Calculated properties

Q: What does HSE06 give for AlGa2PAs2 [I-4m2, no. 119]?
A: The Γ-point frequency of the computational cell's topmost phonon branch is 397.8 cm⁻¹.

Q: What does BEEF-vdW give for Sr2AsCl [R-3m]?
A: The C13 is 15.22 GPa, the C33 is 37.64 GPa, the C44 is 14.65 GPa, the Poisson's ratio νH in the Hill approximation is 0.245, the polycrystalline longitudinal sound velocity is 3.690 km/s and the transverse sound velocity vt of the polycrystalline aggregate is 2.143 km/s.